Ga₂TeSe (R3m), sheet, number of layers: 1 by LDA (remark: doubtful) → electron affinity 3.99 eV
GeSi₂N₄(010) surface (P2₁/m), 5.9 Å thick film by HSE06 → electron affinity 4.18 eV
Bi3SbS3Te3, sheet by HSE06@PBE (remark: doubtful) → electron affinity 4.71 eV
γ-copper(I) iodide(110) surface, 10.5 Å thick film by PBEsol → electron affinity 3.11 eV; vs observed: CuI (F-43m): electron affinity = 3 eV